First-principles data

crystal	case	functional	remark	shortest O-Zr bond distance [Å]	maximum O–Zr bond length [Å]	O–Mo bond length to the adsorbate [Å]
hydroxylated monoclinic ZrO2 (001) facet with 7.5 μ-OH groups per nm²	surface O atom (bonded to 2 Zr, and to Mo of the adsorbate; 0.2 Å below the adsorbate-free surface's top heavy atom) beside the adsorbed product of the step O-H* + MoO2Cl2 → O-MoO2Cl* + HCl, adsorption density 0.93 nm⁻²	r²SCAN+rVV10	the product may have lower forms	2.09	2.20	1.97